| crystal | symmetry | theory | electron effective mass [m0] |
|---|---|---|---|
| Cs2PdPo2 | Immm | r2SCAN+rVV10 | 0.57 |
| Sr5Co2N4 | P4/ncc | DFT-r2SCAN | 1.60 |
| SbPO4 | Cmcm | DFT-r2SCAN | 0.96 |
| C10H8Cl3N3OS | P-1 | r2SCAN+rVV10 | 4.60 |
| CaGeF6 | R-3 | DFT-r2SCAN | 0.69 |
| ordered KNa0.5Li0.5S | Ibam | DFT-r2SCAN | 0.35 |
| BaCr(AsO4)2 | C2/m | r2SCAN+U | 3.40 |
| BaLaPuO6 | P-31c | DFT-r2SCAN | 17.00 |